Computed values

A Hf atom (bonded to 3 N and 5 C, and to O of the surface) of intact adsorbed HfCp(NMe2)3 on clean amorphous InGaZnO4 surface (adsorbed at a surface density of 0.86 × 10¹⁴ per cm²) was studied in PBEsol ΔSCF on r²SCAN+rVV10 geometries (remark: not checked against measurements; one small patch, and a learned potential made the glass; less sure for a transition metal in a compound), where its core-level Hf 4f7/2 binding-energy shift (relative to Hf bonded to 3 N and 5 C in gaseous HfCp(NMe2)3) equals 1.29 eV.